Simulation summary

Q: What does binary-encounter-Bethe (BEB) theory on Hartree-Fock orbitals with an ωB97M-V threshold give for gaseous RhCp(chd) (name: (1,3-cyclohexadiene)(cyclopentadienyl)rhodium) (remark: not checked against measurements; Hartree-Fock's electronic state may differ from DFT's)?
A: The total electron-impact ionization cross section Q_ion(8 eV) is 0.211 Å², the total electron-impact ionization cross section Q_ion(10 eV) is 1.07 Å², the total electron-impact ionization cross section Q_ion(12 eV) is 2.45 Å², the total electron-impact ionization cross section Q_ion(15 eV) is 5.37 Å², the total electron-impact ionization cross section Q_ion(20 eV) is 11.5 Å² and the total electron-impact ionization cross section Q_ion(30 eV) is 20.6 Å².

Q: What does binary-encounter-Bethe (BEB) theory on Hartree-Fock orbitals with an ωB97M-V threshold give for gaseous TiCpBr (name: bromo(cyclopentadienyl)titanium) (remark: not checked against measurements; Hartree-Fock's electronic state may differ from DFT's)?
A: The total electron-impact ionization cross section Q_ion(8 eV) is 0.0966 Å², the total electron-impact ionization cross section Q_ion(10 eV) is 0.406 Å², the total electron-impact ionization cross section Q_ion(12 eV) is 1.71 Å², the total electron-impact ionization cross section Q_ion(15 eV) is 4.04 Å², the total electron-impact ionization cross section Q_ion(20 eV) is 7.98 Å² and the total electron-impact ionization cross section Q_ion(30 eV) is 13.3 Å².

Q: What does binary-encounter-Bethe (BEB) theory on Hartree-Fock orbitals with an ωB97M-V threshold give for gaseous Sc(MeCp)2 (name: bis(methylcyclopentadienyl)scandium) (remark: not checked against measurements; Hartree-Fock's electronic state may differ from DFT's)?
A: The total electron-impact ionization cross section Q_ion(8 eV) is 0.550 Å², the total electron-impact ionization cross section Q_ion(10 eV) is 2.07 Å², the total electron-impact ionization cross section Q_ion(12 eV) is 3.90 Å², the total electron-impact ionization cross section Q_ion(15 eV) is 6.74 Å², the total electron-impact ionization cross section Q_ion(20 eV) is 13.0 Å² and the total electron-impact ionization cross section Q_ion(30 eV) is 22.3 Å².

Task: estimate the binary-encounter-Bethe (BEB) theory on Hartree-Fock orbitals with an ωB97M-V threshold result for gaseous P(NH2) (name: amidophosphorus) (remark: not checked against measurements; a ground state's spin is unsure).
Answer: total electron-impact ionization cross section Q_ion(8 eV) 0.0523 Å², total electron-impact ionization cross section Q_ion(10 eV) 0.376 Å², total electron-impact ionization cross section Q_ion(12 eV) 0.861 Å², total electron-impact ionization cross section Q_ion(15 eV) 1.75 Å², total electron-impact ionization cross section Q_ion(20 eV) 3.09 Å² and total electron-impact ionization cross section Q_ion(30 eV) 4.92 Å²

Task: estimate the binary-encounter-Bethe (BEB) theory on Hartree-Fock orbitals with an ωB97M-V threshold result for gaseous Ni(CO)2(SMe2) (name: dicarbonyl(dimethyl sulfide)nickel) (remark: not checked against measurements; its ionization threshold is unsure; Hartree-Fock's electronic state may differ from DFT's).
Answer: total electron-impact ionization cross section Q_ion(8 eV) 0.0794 Å², total electron-impact ionization cross section Q_ion(10 eV) 0.291 Å², total electron-impact ionization cross section Q_ion(12 eV) 0.702 Å², total electron-impact ionization cross section Q_ion(15 eV) 1.58 Å², total electron-impact ionization cross section Q_ion(20 eV) 4.24 Å² and total electron-impact ionization cross section Q_ion(30 eV) 9.38 Å²

Task: estimate the binary-encounter-Bethe (BEB) theory on Hartree-Fock orbitals with an ωB97M-V threshold result for gaseous InMe2(NHtBu) (name: (tert-butylamido)dimethylindium) (remark: not checked against measurements).
Answer: total electron-impact ionization cross section Q_ion(8 eV) 0.0266 Å², total electron-impact ionization cross section Q_ion(10 eV) 0.442 Å², total electron-impact ionization cross section Q_ion(12 eV) 1.20 Å², total electron-impact ionization cross section Q_ion(15 eV) 3.07 Å², total electron-impact ionization cross section Q_ion(20 eV) 8.18 Å² and total electron-impact ionization cross section Q_ion(30 eV) 15.5 Å²

Task: estimate the binary-encounter-Bethe (BEB) theory on Hartree-Fock orbitals with an ωB97M-V threshold result for gaseous RuCp (name: (cyclopentadienyl)ruthenium) (remark: not checked against measurements; Hartree-Fock's electronic state may differ from DFT's).
Answer: total electron-impact ionization cross section Q_ion(8 eV) 0.465 Å², total electron-impact ionization cross section Q_ion(10 eV) 1.31 Å², total electron-impact ionization cross section Q_ion(12 eV) 2.67 Å², total electron-impact ionization cross section Q_ion(15 eV) 4.72 Å², total electron-impact ionization cross section Q_ion(20 eV) 8.29 Å² and total electron-impact ionization cross section Q_ion(30 eV) 13.2 Å²

Q: What does binary-encounter-Bethe (BEB) theory on Hartree-Fock orbitals with an ωB97M-V threshold give for gaseous Sn(iPr)(NMe2)2 (name: bis(dimethylamido)(isopropyl)tin) (remark: not checked against measurements)?
A: The total electron-impact ionization cross section Q_ion(8 eV) is 0.255 Å², the total electron-impact ionization cross section Q_ion(10 eV) is 0.867 Å², the total electron-impact ionization cross section Q_ion(12 eV) is 1.96 Å², the total electron-impact ionization cross section Q_ion(15 eV) is 4.28 Å², the total electron-impact ionization cross section Q_ion(20 eV) is 10.2 Å² and the total electron-impact ionization cross section Q_ion(30 eV) is 19.0 Å².

Q: What does binary-encounter-Bethe (BEB) theory on Hartree-Fock orbitals with an ωB97M-V threshold give for gaseous HfEt(NMe2)3 (name: tris(dimethylamido)(ethyl)hafnium) (remark: not checked against measurements; Hartree-Fock's electronic state may differ from DFT's)?
A: The total electron-impact ionization cross section Q_ion(8 eV) is 0.0151 Å², the total electron-impact ionization cross section Q_ion(10 eV) is 0.669 Å², the total electron-impact ionization cross section Q_ion(12 eV) is 1.92 Å², the total electron-impact ionization cross section Q_ion(15 eV) is 4.71 Å², the total electron-impact ionization cross section Q_ion(20 eV) is 11.7 Å² and the total electron-impact ionization cross section Q_ion(30 eV) is 22.2 Å².

Q: What does binary-encounter-Bethe (BEB) theory on Hartree-Fock orbitals with an ωB97M-V threshold give for gaseous TaMe4 (name: tetramethyltantalum) (remark: not checked against measurements; Hartree-Fock's electronic state may differ from DFT's; a structure keeps a stray imaginary mode)?
A: The total electron-impact ionization cross section Q_ion(8 eV) is 0.339 Å², the total electron-impact ionization cross section Q_ion(10 eV) is 0.666 Å², the total electron-impact ionization cross section Q_ion(12 eV) is 1.27 Å², the total electron-impact ionization cross section Q_ion(15 eV) is 2.97 Å², the total electron-impact ionization cross section Q_ion(20 eV) is 7.26 Å² and the total electron-impact ionization cross section Q_ion(30 eV) is 12.8 Å².

Q: What does binary-encounter-Bethe (BEB) theory on Hartree-Fock orbitals with an ωB97M-V threshold give for gaseous SiMe2(SMe) (name: (methanethiolato)dimethylsilicon) (remark: not checked against measurements)?
A: The total electron-impact ionization cross section Q_ion(8 eV) is 0.221 Å², the total electron-impact ionization cross section Q_ion(10 eV) is 0.687 Å², the total electron-impact ionization cross section Q_ion(12 eV) is 1.49 Å², the total electron-impact ionization cross section Q_ion(15 eV) is 3.14 Å², the total electron-impact ionization cross section Q_ion(20 eV) is 6.85 Å² and the total electron-impact ionization cross section Q_ion(30 eV) is 11.9 Å².

Task: estimate the binary-encounter-Bethe (BEB) theory on Hartree-Fock orbitals with an ωB97M-V threshold result for gaseous ZrH2 (name: zirconium dihydride) (remark: not checked against measurements; Hartree-Fock's electronic state may differ from DFT's).
Answer: total electron-impact ionization cross section Q_ion(8 eV) 0.233 Å², total electron-impact ionization cross section Q_ion(10 eV) 0.755 Å², total electron-impact ionization cross section Q_ion(12 eV) 1.63 Å², total electron-impact ionization cross section Q_ion(15 eV) 3.09 Å², total electron-impact ionization cross section Q_ion(20 eV) 4.78 Å² and total electron-impact ionization cross section Q_ion(30 eV) 6.35 Å²

Q: What does binary-encounter-Bethe (BEB) theory on Hartree-Fock orbitals with an ωB97M-V threshold give for gaseous Ta(NtBu)Cl (name: (tert-butylimido)chlorotantalum) (remark: not checked against measurements; Hartree-Fock's electronic state may differ from DFT's; spin-contaminated)?
A: The total electron-impact ionization cross section Q_ion(8 eV) is 0.277 Å², the total electron-impact ionization cross section Q_ion(10 eV) is 0.952 Å², the total electron-impact ionization cross section Q_ion(12 eV) is 1.83 Å², the total electron-impact ionization cross section Q_ion(15 eV) is 3.91 Å², the total electron-impact ionization cross section Q_ion(20 eV) is 8.61 Å² and the total electron-impact ionization cross section Q_ion(30 eV) is 15.0 Å².

Q: What does binary-encounter-Bethe (BEB) theory on Hartree-Fock orbitals with an ωB97M-V threshold give for gaseous Ru(CO)2(NH3) (name: amminedicarbonylruthenium) (remark: not checked against measurements; Hartree-Fock's electronic state may differ from DFT's)?
A: The total electron-impact ionization cross section Q_ion(8 eV) is 0.337 Å², the total electron-impact ionization cross section Q_ion(10 eV) is 1.10 Å², the total electron-impact ionization cross section Q_ion(12 eV) is 2.15 Å², the total electron-impact ionization cross section Q_ion(15 eV) is 3.51 Å², the total electron-impact ionization cross section Q_ion(20 eV) is 6.05 Å² and the total electron-impact ionization cross section Q_ion(30 eV) is 10.3 Å².

Q: What does binary-encounter-Bethe (BEB) theory on Hartree-Fock orbitals with an ωB97M-V threshold give for gaseous ZrCpBr (name: bromo(cyclopentadienyl)zirconium) (remark: not checked against measurements; Hartree-Fock's electronic state may differ from DFT's)?
A: The total electron-impact ionization cross section Q_ion(8 eV) is 0.430 Å², the total electron-impact ionization cross section Q_ion(10 eV) is 1.12 Å², the total electron-impact ionization cross section Q_ion(12 eV) is 2.73 Å², the total electron-impact ionization cross section Q_ion(15 eV) is 5.42 Å², the total electron-impact ionization cross section Q_ion(20 eV) is 9.69 Å² and the total electron-impact ionization cross section Q_ion(30 eV) is 15.2 Å².

Q: What does binary-encounter-Bethe (BEB) theory on Hartree-Fock orbitals with an ωB97M-V threshold give for gaseous Nb(OMe)3 (name: trimethoxoniobium) (remark: not checked against measurements; Hartree-Fock's electronic state may differ from DFT's)?
A: The total electron-impact ionization cross section Q_ion(8 eV) is 0.906 Å², the total electron-impact ionization cross section Q_ion(10 eV) is 1.65 Å², the total electron-impact ionization cross section Q_ion(12 eV) is 2.25 Å², the total electron-impact ionization cross section Q_ion(15 eV) is 3.89 Å², the total electron-impact ionization cross section Q_ion(20 eV) is 7.15 Å² and the total electron-impact ionization cross section Q_ion(30 eV) is 12.5 Å².